Formula, Space group, System, Theory, Abbe number Vd
InPaO4, #15, "gap: HSE06, wavelength: 589, thickness: 500", "an independent-particle absorption spectrum (r2SCAN+rVV10, shifted to HSE06's gap)", 26.9
ZnPdTeO6, #149, "gap: HSE06, wavelength: 589, thickness: 500", "an independent-particle absorption spectrum (r2SCAN, shifted to HSE06's gap)", 14.1
(P4S4)(NH3)2, P1, "gap: HSE06, wavelength: 589, thickness: 500", "an independent-particle absorption spectrum (r2SCAN+D4, shifted to HSE06's gap)", 16.5
ZrVF6, #225, "gap: HSE06, wavelength: 589, thickness: 500", "an independent-particle absorption spectrum (r2SCAN+U, shifted to HSE06's gap)", 9.8
ordered Rb0.5K0.5PO3, #5, "gap: HSE06, wavelength: 589, thickness: 500", "an independent-particle absorption spectrum (r2SCAN, shifted to HSE06's gap)", 81.8
fluorite-type barium difluoride, -, "gap: HSE06, wavelength: 220, thickness: 500", "an independent-particle absorption spectrum (r2SCAN, shifted to HSE06's gap)", 91.1